DFT results

DFT-r2SCAN run on amorphous oxide of In and Ga in the atomic ratio 1:1, O atom (bonded to 1 In and 2 Ga; 3.22 Å from the defect) at interstitial H (charge +1; as a hydroxyl; nearest metals Ga at 2.4 Å, Ga at 2.5 Å, Ga at 2.5 Å, Ga at 2.6 Å and In at 3.2 Å) (remark: such values missed their lab check; a learned potential made the glass) finished: quadrupole coupling C_Q of ¹⁷O = 3.47 MHz, field-gradient asymmetry η = 0.51
HISS run on trivalent Ge center back-bonded to two Ge atoms and one O atom near the Ge(001)/HfO₂ interface, 0.4 Å into the Ge from interface 2, the lower (001) face of Ge against HfO2, total charge 0, reaction: Ge• + H2O → Ge-OH + H (remark: one path at one site in one model; the start was held apart, and is no minimum; the released atom ends up bonded, not free; may include a change elsewhere in the stack; the path dips below its start; not checked against measurements) finished: energy of the initial state relative to the neutral dangling bond alone and H2O in the gas = 0.07 eV
collision-limit rate theory on ωB97M-V//ωB97X-D3(BJ) run on the gas-phase protolysis ScCl3 + PH3 → Sc(PH2)Cl2 + HCl (remark: this method missed its lab check on rates; no saddle was found, and the real rate may be far lower) finished: log10 of an upper bound on the reaction probability per collision (100 °C, high-pressure limit) = -20.9, log10 of an upper bound on the reaction probability per collision (200 °C, high-pressure limit) = -16.2, log10 of an upper bound on the reaction probability per collision (300 °C, high-pressure limit) = -13.2, log10 of an upper bound on the reaction probability per collision (400 °C, high-pressure limit) = -11.1
HSE06-D3(BJ)//r2SCAN+rVV10 run on Ge(100)-(2×1), with one H on each dimer atom, etch step (*Ge)Ge(OH)3 + H2O(g) + NH3(g) → *GeH + Ge(OH)4(g) + NH3(g) (H2O breaking the last Ge-Ge back bond, with NH3 as the proton's relay; once the site has reacted with 2 H2O), 1.28 nm² cell (remark: r2SCAN+rVV10 missed its lab check on barriers; may include the relief of strain in an etched pit) finished: reverse barrier (from the adsorbed products) = 0.33 eV
DFT-r2SCAN run on amorphous oxide of In and Ga in the atomic ratio 2:1, O atom (bonded to 2 In and 1 Ga; 3.93 Å from the defect) at interstitial H (charge +1; as a hydroxyl; nearest metals In at 2.5 Å, In at 2.5 Å, In at 2.8 Å, In at 3.0 Å and In at 3.1 Å) (remark: not checked against measurements; a learned potential made the glass; without the cell's charged background, about 0.2 eV higher per unit of positive charge; with the core hole its sign may differ) finished: initial-state O 1s binding-energy shift (relative to its element's mean in the defect-free film) = -0.25 eV, initial-state O 1s binding-energy shift (relative to the same atom without the defect) = 0.29 eV
r2SCAN with semicore states run on amorphous oxide of Ga and Zn in the atomic ratio 5:1, O atom (bonded to 2 Ga and 1 Zn at 1.82 to 2.07 Å), defect-free quenched configuration #8 (remark: such values missed their lab check; a learned potential made the glass; the sign means little, as η is near 1) finished: quadrupole coupling C_Q of ¹⁷O = 4.41 MHz
HSE06 on r2SCAN geometries run on amorphous In-Ga-Zn-O (In:Ga:Zn = 1:3:2), O atom (bonded to 2 In and 2 Zn; to 2 In and 1 Ga without the defect; 3.05 Å from the defect) at interstitial H (charge -1; as a hydroxyl; nearest metals Ga at 2.3 Å, Zn at 2.4 Å, Zn at 2.7 Å, In at 2.8 Å and Ga at 2.8 Å) (remark: such values missed their lab check; a learned potential made the glass; metals trap two of the electrons, and in HSE06 such forms are almost never as stable as charge +1; includes a lasting rearrangement of the glass; the sign means little, as η is near 1) finished: quadrupole coupling C_Q of ¹⁷O = 3.89 MHz
DFT-r2SCAN run on amorphous oxide of In and Zn in the atomic ratio 1:3, Zn atom (neighbours O at 1.96, 1.99 and 2.04 Å; nearest metal Zn at 2.79 Å; 5.29 Å from the defect) with the most spin in its sphere at an O vacancy holding one H (charge 0; as H on metal; the missing O was bonded to 4 Zn; nearest metals Zn at 1.9 Å, Zn at 2.1 Å, Zn at 2.1 Å, Zn at 2.7 Å and Zn at 3.3 Å) (remark: not checked against measurements; a learned potential made the glass; the structure isn't a minimum in HSE06; it may ionize in a larger cell; the isotropic part lacks core polarization; this form is never the stable one in HSE06) finished: isotropic ⁶⁷Zn hyperfine coupling = 409 MHz, principal ⁶⁷Zn hyperfine value (smallest in size) = 399 MHz, principal ⁶⁷Zn hyperfine value (middle in size) = 399 MHz, principal ⁶⁷Zn hyperfine value (largest in size) = 429 MHz
DFT-HSE06 run on V_O with added S near the a-HfO₂/a-In₂O₃ interface, in the amorphous HfO₂, 2.0 Å away from interface 1 (remark: one site in one model; a lower state of another sort isn't counted; a lower structure may be missing; includes a wider rearrangement of the stack; not checked against measurements) finished: binding energy (positive if bound) relative to a free S atom (Fermi level at the VBM of amorphous In2O3) = 10.54 eV, binding energy (positive if bound) relative to a free S atom (Fermi level at mid-gap of amorphous In2O3) = 6.47 eV
HSE06 ΔSCF run on amorphous Al2O3 on amorphous InGa3Zn2O8, O atom (bonded to 1 Al at 1.76 Å, 1 Zn at 2.00 Å and 1 In at 2.11 Å; 2.4 Å from the defect's centre; 1.8 Å into the amorphous InGa3Zn2O8 from the interface) at N on O's site with added H (charge +4; spin moment 2 μB; 0.4 Å into the amorphous InGa3Zn2O8 from the interface) in a stack (remark: atoms' shifts narrowly missed their lab check; one small model of the interface; the mean of any spin-split line; includes a wider rearrangement of the stack; an unsure alignment) finished: core-level O 1s binding-energy shift (relative to the mean line inside the amorphous InGa3Zn2O8 without the defect) = 0.05 eV
RPBE run on fcc Rh Σ9 (114)[11̄0] symmetrical tilt grain boundary with Mg impurity, A = 1.23 nm² per solute (remark: the same calculation in r2SCAN missed its lab check) finished: segregation energy from a substitutional site in bulk Rh (negative if bound) (most stable site) = -0.63 eV
r2SCAN molecular dynamics run on initially bare Al(111), then modified (added F: 10.9 per nm²), recoil ejection of AlF from the surface, kick along the outward normal to the group AlF as a whole, which has 4 Al-F bonds to the surface and whose Al lies 1.55 Å below the highest atom, 0.83 nm² cell at 0 K, one trajectory after a recoil of 8.323 eV finished: gain in potential energy (at 152.04 fs) = 5.90 eV, gain in potential energy (at 194.54 fs) = 6.26 eV